| crystal | symmetry | system | theory | remark | substitution energy [eV] |
|---|---|---|---|---|---|
| monoclinic Hg4Zn3Te7 | Cm | Hg-site Cu (Cu_Hg) (site 4 of 4), on 1 of 12 sublattice sites | PET-OMAD-S (machine-learned potential) | - | 0.30 |
| monoclinic In7AlP2Sb6 | Pm | In-site Hf (Hf_In) (site 3 of 7), on 1 of 14 sublattice sites | rMS-RPBEl | doubtful: it includes the strain energy of another functional's geometry | 0.73 |
| hexagonal Ga4SeS3 | P-6m2 | Ga-site Si (Si_Ga) (site 3 of 4), on 1 of 32 sublattice sites | optB88-vdW | doubtful: it includes the strain energy of another functional's geometry | 1.63 |
| α-NiMoO4 | C2/m | Al substituting for Ni (site 1 of 2), 1 in 4 | HSE | doubtful: it includes the strain energy of another functional's geometry | -2.31 |